Computed values

## GaF3 (space group R-3c)
DFT (LDA) results
computed largest gap near E_F: 4.136 eV
computed occupied-unoccupied gap: 4.136 eV
experiment: band gap = 9.6 eV (rhombohedral)

## KLaTi2O6 (space group P4/mmm, tetragonal)
DFT-HSE06 results
computed largest gap near E_F: 3.270 eV
computed occupied-unoccupied gap: 3.270 eV